Simulation summary

r2SCAN+SOC run on trigonal In₄NSb₃ (space group P3m1) finished: mean density of states in a window of roughly ±0.2 eV centred on EF = 0.151 states/eV per atom